{"compound": "Pr7O8Te2", "space_group": "I4mm", "method": "r2SCAN+D4", "formation energy [eV atom⁻¹]": -3.17}
{"compound": "LiYF4", "space_group": "I41/a", "method": "r2SCAN", "r2SCAN-calculated ε_inf": 2.24}
{"compound": "SrSn3F12", "space_group": "C2", "method": "r2SCAN", "theoretical density [g/cm3]": 4.33, "energy above the lowest-energy combination of other phases [meV atom⁻¹]": 21, "cohesive energy per atom [eV atom⁻¹]": 4.33}
{"compound": "MgMnW3N5", "space_group": "Cm", "method": "r2SCAN", "net spin moment [μB per atom]": 0.00}